DFT results

We ran TASK on interstitial H near the interface of Al2O3 on As-terminated GaAs(001) (4.4 Å into the amorphous Al2O3 from interface 1, the upper As-terminated (001) face of GaAs against Al2O3, bonded to 1 O at charge +1, bonded to 1 Al at charge -1) (remark: one site in one model; shallow levels aren't counted; its depth differs with its charge) and found that its lowest-energy charge state over the entire GaAs bandgap is -1 e. We ran LAK on r2SCAN geometries on AlN:Sn (P6₃mc) with [Sn] = 6.7×10²⁰ cm⁻³ (1.39% of Al sites) (periodic neutral impurities, r2SCAN lattice of the undoped host, spin-orbit coupling neglected) (remark: not checked against measurements) and found that its ratio of doped to pristine conduction band velocity where E<sub>F</sub> would lie with one electron per dopant, corrected for the array's zone folding is 0.83, its spectral weight retained by the unfolded CB at the energy that one electron per dopant would fill it to is 74 %, its site-projected CB weight on Sn (at the filling level for 1 electron/dopant) is 7.1 % and its contribution of the replaced host atom to the conduction band before doping, at the Fermi level for one electron per dopant is 0.7 %. We ran rev-vdW-DF2 on Al(CH<sub>3</sub>) on Al-terminated NiAl(100) and found that its shortest bond from adsorbate Al to surface Al is 2.69 Å, its internal Al-C bond length of the adsorbate is 1.98 Å and its internal C-H bond length of the adsorbate is 1.10 Å. When a capacitor at V = 0 (film: wurtzite Al<sub>0.67</sub>Sc<sub>0.33</sub>N (0001), both electrodes: TiN (111) with Ti termination) (8 cation planes thick, ordered alloy with zigzag chains of the rarer cation, rock-salt TiN strained to fit the film, abrupt single-domain model, with Ta in place of the metal of the electrode's first plane at its top interface) is calculated with r2SCAN+rVV10 (remark: not checked against measurements; the electrode is strained by up to 5.6%; an electrode reconstructed; such voltages were far off in lab checks, mostly with the wrong sign), the built-in potential difference at zero D field (electron SBH, top minus bottom) is -0.06 V.